Computed values

harmonic transition-state theory on r²SCAN+rVV10//rev-vdW-DF2 run on elementary step *H₂O → *OH + *H on Rh(211) in the presence of 1.7 adsorbed MeCp per nm², slab cell with a surface area of 1.78 nm² (remark: the same calculation in rev-vdW-DF2 missed its lab check on clean surfaces' barriers; the layer has a lower arrangement that the search missed; counts from the reactant's rearranged layer; any barrier to entering the layer is left out; the slab's lower magnetic state isn't used) finished: log10(reaction probability per collision from the gas) at 300 °C, site blocking by the layer ignored = -1.5
ωB97M-V/C-PCM//B3LYP-D4 with no outer waters run on reaction [Ce(C₂H₄O₂)(OH)(H₂O)₇]³⁺ + C₂H₃O₂⁻ ⇌ [Ce(C₂H₃O₂)₂(H₂O)₆]²⁺ + 2 H₂O in aqueous solution, ligand, in any protonation state: acetate (remark: the same calculation in ωB97M-V/SMD missed its lab check) finished: log stability constant (log₁₀ K) at 25 °C = 23.6
optB88-vdW//rev-vdW-DF2 run on the reaction HCOOH* → HCO* + OH* on Ru(0001) precovered with 9.8 O per nm², 1.02 nm² cell (remark: the same calculation in rev-vdW-DF2 missed its lab check on clean surfaces' barriers; the barrier may be too high, as the path starts above the reactants' lowest state; the layer rearranges into a higher form than its reference, and a lower one may exist; any barrier to entering the layer is left out) finished: energy of the activated complex relative to the reactant in the gas phase = -0.09 eV
LC-ωPBE-D3(BJ)/SMD//B3LYP-D4 run on cleavage of Ge-O in Ge(OH)₃-OH by aqueous H₂O₂ with retention of its O-O bond, plus 3 explicit H2O, etchant conc. 1 M, proceeding associatively (remark: this method missed its lab check; the change with temperature is unreliable) finished: log10 k (Eyring, per bond, k in s⁻¹, 80 °C, 1 M etchant) = 2.4
r²SCAN+rVV10 run on a-SiO₂ surface at a coverage of 4.1 OH/nm², band of the symmetric Si-Cl stretch of Cl bonded to Si (mixed with the skeletal bend at Si bonded to two Cl, O and Si; Si-Si stretch of Si bonded to three Cl and Si; the lower in wavenumber of 2 such; one mode per cell) at the reacting site after the step O-H* + Si2Cl6 → O-Si(SiCl3)Cl2* + HCl (SiCl3 = trichlorosilyl), 1.5 nm² per periodic cell (remark: such values missed their lab check in r2SCAN+rVV10; one small patch, and a learned potential made the glass; the product may have lower forms; less sure, as it couples to atoms that were held) finished: ω_harm = 382 cm^-1, ω_harm (D in place of H) = 383 cm^-1
HSE06 run on As dangling bond backed by one each of Al, Ga and In, with an O atom added, near the interface of Al₂O₃ on As-terminated In₀.₅Ga₀.₅As(001), in the In₀.₅Ga₀.₅As layer, 0.8 Å from its lower arsenic-terminated (001) boundary with Al₂O₃ (interface 2) (remark: one site in one model; the passivant also bonds to other atoms) finished: net spin moment, q = 0 = 1 Bohr magnetons, nearest-neighbour distance of the O atom (O–Al), q = 0 = 1.757 Å, IAO partial charge on O (charge state 0) = -0.80 e, maximum on-site spin moment from Hirshfeld partitioning, on As, charge state 0 = 0.41 Bohr magnetons
HSE06 on r²SCAN geometries run on amorphous In-Zn oxide (In:Zn = 1:2), Zn atom (bonded to 4 O; 2.38 Å from the defect) at interstitial H (charge -1; as a hydroxyl; nearest metals Zn at 2.4 Å, Zn at 2.4 Å, In at 2.6 Å, In at 2.7 Å and Zn at 2.7 Å) (remark: such values missed their lab check; a learned potential made the glass; it may ionize in a larger cell; metals trap two of the electrons, and in HSE06 such forms are almost never as stable as charge +1; includes a lasting rearrangement of the glass) finished: C_Q (e²qQ/h) of ⁶⁷Zn = -22.6 MHz
TASK on r²SCAN geometries run on Zn-site-doped ZnO (P63mc, [Mn]/([Mn]+[Zn]) = 2.78%, N_Mn = 1.2×10²¹ cm⁻³), neutral dopants on a regular lattice, r2SCAN cell of the dopant-free crystal, SOC off (remark: not checked against measurements) finished: net magnetisation per impurity atom = 5 Bohr magnetons, local magnetic moment of Mn = 4.55 Bohr magnetons, contribution of Mn's neighbours to the magnetic moment = 0.10 Bohr magnetons
PBEsol on rescaled r²SCAN geometries run on Mo [Im3̄m], interstitial N paired with F sitting off-centre in the Mo vacancy, supercell, N_sites = 108 (remark: not checked against measurements; may include binding to the vacancy beside F; the interaction reaches far, so further shells and periodic images may matter) finished: binding energy of the lowest-energy configuration found (positive = attractive) = 1.899 eV
HSE06 run on α-quartz GeO₂ [P3₁21], F substituting for O neighboring an O vacancy defect, ground-state configuration in each charge state (remark: its two charges lie on unlike sites or axes; not checked against measurements) finished: Fermi level above EV at which the stable charge state changes between +1 and -1, for a hydrostatic volume change of -1.5% = 4.173 eV, Fermi level above EV at which the stable charge state changes between +1 and -1, for a hydrostatic volume change of +1.5% = 4.194 eV, Fermi level above EV at which the stable charge state changes between +1 and -1, with -2% biaxial strain in the (001) plane = 4.166 eV, Fermi level above EV at which the stable charge state changes between +1 and -1, with +2% biaxial strain in the (001) plane = 4.179 eV, Fermi level above EV at which the stable charge state changes between +1 and -1, for the lowest-energy defect orientation at -1% strain under uniaxial stress along [100] = 4.190 eV, Fermi level above EV at which the stable charge state changes between +1 and -1, for the lowest-energy defect orientation at +1% strain under uniaxial stress along [100] = 4.181 eV
r2SCAN run on monoclinic ZrO₂ [P2₁/c], Ir substituting for Zr, overall spin moment 2 μB when the defect charge is +1, 1 μB when it is 0 (remark: the spin is unsure; the host also self-traps holes; such energies were too low in their lab check) finished: vertical emission energy for radiative capture of a hole by the defect in charge state 0 = 0.51 eV, E_abs for hole photoemission to the valence band from q = +1 (vertical) = 1.99 eV
harmonic transition-state theory on RPBE//rev-vdW-DF2 run on the reaction CH2NH2* → CHNH2* + H* on Al-terminated Ni2Al3(10-11) finished: log10 of the rate constant of the forward reaction in s⁻¹ at 200 °C = -1.0, log10 of the rate constant of the forward reaction in s⁻¹ at 300 °C = 1.6, log10 of the rate constant of the forward reaction in s⁻¹ at 400 °C = 3.5, log10 of the backward rate constant in site⁻¹ s⁻¹ at 300 °C and unit coverages = 4.1
PBEsol run on Hf₀.₅Zr₀.₅O₂, o-phase, Pbca, antipolar, +1% biaxial strain relative to the polar phase's (101) plane, lowest-energy orientation for this phase, one Hf₁₆Zr₁₆O₆₄ SQS cell (remark: not checked against measurements) finished: smallest pseudocubic lattice constant = 5.028 Å, pseudocubic lattice parameter bpc, with apc ≤ bpc ≤ cpc = 5.085 Å, longest pseudocubic axis = 5.254 Å
r2SCAN run on F at the Σ3 (112)[1-10] symmetric tilt grain boundary (coherent twin) in bcc W, substituting for W, 2.71 solute atoms per nm² finished: nearest-neighbor F-W distance (shortest) = 2.11 Å, fluorine solute charge by Bader partitioning = -0.79 e, change in grain boundary normal expansion with respect to the clean boundary = -0.06 Å
LAK on r²SCAN geometries run on a-Ga-Zn-O (cation ratio Ga:Zn = 2:1), O atom (neighbours Ga at 1.86 Å (which has 4 O), Ga at 1.89 Å (4 O), Ga at 2.00 Å (4 O); 2.62 Å from the defect) at an O vacancy (charge +1; the missing O was bonded to 2 Ga and 1 Zn; nearest metals Ga at 1.6 Å, Zn at 1.8 Å, Ga at 3.1 Å, Zn at 3.3 Å and Ga at 3.5 Å) (remark: a learned potential made the glass; this form is never the stable one in HSE06) finished: s-channel spin population in the atom's projector augmented-wave sphere = 0.009 electrons, p spin population ρp inside the atom's PAW sphere = 0.037 electrons
r²SCAN+rVV10 run on polar o-Hf₀.₅Zr₀.₅O₂ with 6.25% of the cations replaced by Mg and 3.12% of the O sites left vacant as compensation, +2% biaxial strain relative to the polar phase's (001) plane, lowest-energy orientation for this phase, one Hf₁₅Zr₁₅Mg₂O₆₂ SQS cell finished: effective coordination number (ECN) of O = 3.3, average bond length lav of O = 2.137 Å
PBE0-D3(BJ)/SMD//B3LYP-D4 with no outer waters run on aqueous conversion of [La(C4H3O6)(H2O)6] (tricapped trigonal prismatic, singlet, ligand bound by 1 alcohol O, 1 alcohol OH and 1 carboxyl O, protonated at coordinated alcohol O) to [La(C4H3O6)(H2O)4] (capped trigonal prismatic, singlet, ligand bound by 1 alcohol O, 1 alcohol OH and 1 carboxyl O, protonated at coordinated alcohol O), balanced by liquid water; ligand, in any protonation state: L-tartrate (remark: not checked against measurements) finished: ΔG⦵ at 25 °C = -4.4 kJ/mol
r²SCAN+rVV10 on rev-vdW-DF2 geometries run on pristine TiN(100), ordered monolayer of the phosphonic acid C7H9O3P (R-PO(OH)2 → RPO3H* + ½ H2, R = benzyl), coverage 3.2 molecules nm⁻², 2 per surface cell (remark: not checked against measurements) finished: reaction energy per molecule relative to the uncoated surface and gas-phase molecules (negative = favorable) = -3.71 eV, work function Φ of the uncoated substrate = 2.79 eV
optB88-vdW//rev-vdW-DF2 run on Ru(CO)4 adsorbed on Al-terminated RuAl(100) precovered with 14.9 Al per nm², 1.07 nm² cell (remark: the same calculation in rev-vdW-DF2 missed its lab check on clean surfaces; the layer is metastable) finished: E_ads (negative if bound) = -3.23 eV
r2SCAN run on (101) Ti₂N surface [P4₂/mnm], anti-rutile-type structure, 15.5 Å slab, relaxed in the 1×1 cell, cut between atomic planes 1.05 Å apart, with Ti outermost on both sides (remark: r2SCAN probably overstates the clean faces' magnetism) finished: electron work function = 3.5 eV
HISS run on an O vacancy near the interface of HfO2 on Ge(001), 2.3 Å into the amorphous HfO2 from interface 2, the lower (001) face of Ge against HfO2, at a site bonded to 3 Hf (remark: one site in one model; shallow levels aren't counted; a lower structure may be missing) finished: Fermi-level-independent charge state within the band gap of Ge = 2 e
r²SCAN on HSE06 geometries run on ZnGaInO₄ [P2/m], Tc substituting for Ga, Ga and Zn ordered in rows, charge +1, spin 3/2, about Cs symmetry, nucleus: In with 6 O at 2.15 to 2.32 Å, 3.72 Å from the atom with the most spin finished: NQCC of ¹¹⁵In = 223 MHz, Voronoi spin population of the atom = 0.005 electrons
HISS run on F_O in amorphous In-Ga-Zn-O (In:Ga:Zn = 2:1:2), threefold O site in the pristine host with Ga at 1.90 Å and In at 2.04 and 2.11 Å, EF = EC, ½F₂ and ½O₂ as references (remark: a learned potential made the glass; not checked against measurements; one site in one model) finished: defect formation energy, q = +1 = -1.35 eV
HSE06 run on sapphire (Al₂O₃), interstitial Rh atom, charge 0, spin 1/2, about C1 symmetry, nucleus: O with 4 Al at 1.82 to 2.20 Å and 1 Rh at 2.10 Å, 2.1 Å from the atom with the most spin finished: p contribution to the site's PAW-sphere spin magnetisation = 0.043 electrons